Simulation summary

| Crystal | Theory | Remark | Electron Schottky barrier [eV] | Hole Schottky barrier [eV] |
|---|---|---|---|---|
| P63/mmc Pt2Si3(0001) on P63/mmc CuScO2(10-10) | r2SCAN+rVV10 with HSE06 band edges | this method failed a lab check: a barrier's change between two metals on one substrate | 1.59 | 2.06 |
| fcc Ag(111)/orthorhombic La3TaO7(110) | r2SCAN+rVV10 with HSE06 band edges | this method failed a lab check: a barrier's change between two metals on one substrate | 2.56 | 2.37 |
| fcc Ag(100)/cubic KMgF3(100) | r2SCAN+rVV10 with HSE06 band edges | this method failed a lab check: a barrier's change between two metals on one substrate | 3.97 | 5.83 |
| Fm-3m Al(100) on P4/nmm AgLaOS(001), fit 2 | r2SCAN+rVV10 with HSE06 band edges | this method failed a lab check: a barrier's change between two metals on one substrate | 1.43 | 0.966 |